First-principles data

Crystal & Space group & Theory & Result \\
\hline
AlCr$_{3}$VS$_{8}$ & R3m & r2SCAN & Al RMS displacement per axis at 298 K 0.080 Å; Cr RMS displacement per axis at 298 K 0.079 Å; V RMS displacement per axis at 298 K 0.088 Å; S RMS displacement per axis at 298 K 0.082 Å \\
olivine-type NaErGeO$_{4}$ & - & r2SCAN & Na RMS displacement per axis at 298 K 0.109 Å; Er RMS displacement per axis at 298 K 0.068 Å; Ge RMS displacement per axis at 298 K 0.069 Å; O RMS displacement per axis at 298 K 0.087 Å \\
palladium triphosphide (PdP$_{3}$) & Im$\bar{3}$ & r2SCAN & Pd RMS displacement per axis at 298 K 0.068 Å; P RMS displacement per axis at 298 K 0.074 Å \\
Sc3S2 & R-3m & r2SCAN & Sc RMS displacement per axis at 298 K 0.086 Å; S RMS displacement per axis at 298 K 0.077 Å \\
BiSb$_{7}$Te$_{12}$ & C2/m & r²SCAN+rVV10 & Bi RMS displacement per axis at 298 K 0.129 Å; Sb RMS displacement per axis at 298 K 0.133 Å; Te RMS displacement per axis at 298 K 0.118 Å \\
Ag6SiO4(SO4) & I41/amd & r2SCAN & Ag RMS displacement per axis at 298 K 0.113 Å; Si RMS displacement per axis at 298 K 0.085 Å; S RMS displacement per axis at 298 K 0.091 Å; O RMS displacement per axis at 298 K 0.117 Å \\
Ca$_{2}$ZnSb$_{2}$ & Ibam & r²SCAN+rVV10 & Ca RMS displacement per axis at 298 K 0.118 Å; Zn RMS displacement per axis at 298 K 0.112 Å; Sb RMS displacement per axis at 298 K 0.104 Å \\
O3-type potassium chromite & - & r²SCAN+U & K RMS displacement per axis at 298 K 0.087 Å; Cr RMS displacement per axis at 298 K 0.057 Å; O RMS displacement per axis at 298 K 0.068 Å \\